Simulation summary

1. 2H-aluminium nitride, Be_Al–V_Al center: HSE06 (remark: Be_Al–v_Al(-4) may not be converged; Be_Al–v_Al can rearrange into a lower defect) total spin moment for q = -4 0 μB
2. alpha-Al2O3 in R-3c, Ge on Al's site next to a vacancy of Al: HSE06 (remark: Ge_Al–v_Al(-4) may not be converged; Ge_Al–v_Al can rearrange into a lower defect) total spin moment for q = -4 0 μB
3. 4H-carborundum, Mg_Si–V_Si center: HSE06 (remark: Mg_Si–v_Si can rearrange into a lower defect; another spin is within 0.1 eV) total spin moment for q = +1 1 μB
4. monoclinic hafnium(IV) oxide, Ca_Hf–Si_Hf center: HSE06 (remark: the host may rearrange around Ca_Hf–Si_Hf(0)) total spin moment for q = 0 0 μB